At the PBE level, Hf2 Nb1 O8 Ti1 [P-4m2, tetragonal] (in the unit cell of Hf2GeTiO8) shows a largest on-site spin moment of 0.382 μ_B. At the PBE level, As1 Fe2 Pd1 [I-4, tetragonal] shows a largest on-site spin moment of 2.620 μ_B. At the PBE+U level, Al4 Cu1 Eu1 [Cmcm, orthorhombic] shows a largest on-site spin moment of 6.690 μ_B. According to PBE, BaCoSnSe4 [I-4] has a largest on-site spin moment of 2.203 μ_B.